Simulation summary

W0.5Mo0.5Te2/MoTe2 van der Waals heterostructure | r2SCAN+rVV10 with HSE06 band edges | barrier height for electrons going from MoTe2 to W0.5Mo0.5Te2: 0.104 eV
SnSe2/W0.75Mo0.25S2 van der Waals heterostructure | r2SCAN+rVV10 with HSE06 band edges | barrier height for electrons going from W0.75Mo0.25S2 to SnSe2: -1.129 eV
BiOI on WSi2N4 | r2SCAN+rVV10 with HSE06 band edges | barrier height for electrons going from WSi2N4 to BiOI: -1.827 eV
W0.25Mo0.75Te2/ZrSeS van der Waals heterostructure | r2SCAN+rVV10 with HSE06 band edges (remark: unreliable, as it has next to no gap) | barrier height for electrons going from ZrSeS to W0.25Mo0.75Te2: 1.069 eV
SnS on In2Se3-oct | r2SCAN+rVV10 with HSE06 band edges (remark: unreliable, as it has next to no gap) | barrier height for electrons going from In2Se3-oct to SnS: 1.694 eV
SnSe2 on SnS | r2SCAN+rVV10 with HSE06 band edges (remark: unreliable, as it has next to no gap) | barrier height for electrons going from SnS to SnSe2: -1.491 eV
arsenene/SnSb2Te4 van der Waals heterostructure | r2SCAN+rVV10 with HSE06 band edges | barrier height for electrons going from SnSb2Te4 to arsenene: 0.859 eV
WSTe/WSe2 van der Waals heterostructure | r2SCAN+rVV10 with HSE06 band edges | barrier height for electrons going from WSe2 to WSTe: 0.498 eV
PtTeS/GaS van der Waals heterostructure | r2SCAN+rVV10 with HSE06 band edges | barrier height for electrons going from GaS to PtTeS: -1.670 eV
HfS3/GaS van der Waals heterostructure | r2SCAN+rVV10 with HSE06 band edges | barrier height for electrons going from GaS to HfS3: -1.104 eV
W0.75Mo0.25Se2/MoSeTe van der Waals heterostructure | r2SCAN+rVV10 with HSE06 band edges | barrier height for electrons going from MoSeTe to W0.75Mo0.25Se2: -0.171 eV
HfNI/GaS van der Waals heterostructure | r2SCAN+rVV10 with HSE06 band edges | barrier height for electrons going from GaS to HfNI: -0.311 eV
In2Se3-tet/WTe2 van der Waals heterostructure | r2SCAN+rVV10 with HSE06 band edges | barrier height for electrons going from WTe2 to In2Se3-tet: -0.345 eV
Mo0.25W0.75Te2 on WTeSe | r2SCAN+rVV10 with HSE06 band edges | barrier height for electrons going from WTeSe to Mo0.25W0.75Te2: 0.256 eV
MoSeTe/WSTe van der Waals heterostructure | r2SCAN+rVV10 with HSE06 band edges | barrier height for electrons going from WSTe to MoSeTe: -0.419 eV
GaS on Sb2Te3 | r2SCAN+rVV10 with HSE06 band edges | barrier height for electrons going from Sb2Te3 to GaS: 0.960 eV
WSi2N4/SnSe2 van der Waals heterostructure | r2SCAN+rVV10 with HSE06 band edges (remark: unreliable, as it has next to no gap) | barrier height for electrons going from SnSe2 to WSi2N4: 2.067 eV
PtSeTe on PtSTe | r2SCAN+rVV10 with HSE06 band edges | barrier height for electrons going from PtSTe to PtSeTe: 0.051 eV
PtSTe/ZrS2 van der Waals heterostructure | r2SCAN+rVV10 with HSE06 band edges (remark: unreliable, as it has next to no gap) | barrier height for electrons going from ZrS2 to PtSTe: 0.974 eV
MoSSe/WS2 van der Waals heterostructure | r2SCAN+rVV10 with HSE06 band edges | barrier height for electrons going from WS2 to MoSSe: 0.137 eV
PtS2 on InSe | r2SCAN+rVV10 with HSE06 band edges | barrier height for electrons going from InSe to PtS2: -0.175 eV
ZrSeS/ZrSSe van der Waals heterostructure | r2SCAN+rVV10 with HSE06 band edges | barrier height for electrons going from ZrSSe to ZrSeS: 0.099 eV
ZrNCl on MoS2 | r2SCAN+rVV10 with HSE06 band edges | barrier height for electrons going from MoS2 to ZrNCl: -0.360 eV
In2Se3-tet/PtSTe van der Waals heterostructure | r2SCAN+rVV10 with HSE06 band edges | barrier height for electrons going from PtSTe to In2Se3-tet: -0.223 eV
In2Se3-up/SnSe van der Waals heterostructure | r2SCAN+rVV10 with HSE06 band edges (remark: unreliable, as it has next to no gap) | barrier height for electrons going from SnSe to In2Se3-up: -1.544 eV
PtTeSe/WSSe van der Waals heterostructure | r2SCAN+rVV10 with HSE06 band edges | barrier height for electrons going from WSSe to PtTeSe: -1.120 eV
PtSeTe on PtSeS | r2SCAN+rVV10 with HSE06 band edges | barrier height for electrons going from PtSeS to PtSeTe: 0.555 eV
BiOI/MoSi2N4 van der Waals heterostructure | r2SCAN+rVV10 with HSE06 band edges | barrier height for electrons going from MoSi2N4 to BiOI: -1.205 eV
ZrSSe/SnSe2 van der Waals heterostructure | r2SCAN+rVV10 with HSE06 band edges | barrier height for electrons going from SnSe2 to ZrSSe: 0.126 eV
MoTeS/MoSe2 van der Waals heterostructure | r2SCAN+rVV10 with HSE06 band edges | barrier height for electrons going from MoSe2 to MoTeS: -0.873 eV
W0.75Mo0.25S2/HfS2 van der Waals heterostructure | r2SCAN+rVV10 with HSE06 band edges | barrier height for electrons going from HfS2 to W0.75Mo0.25S2: 0.933 eV
W0.75Mo0.25Te2/WSe2 van der Waals heterostructure | r2SCAN+rVV10 with HSE06 band edges | barrier height for electrons going from WSe2 to W0.75Mo0.25Te2: -0.115 eV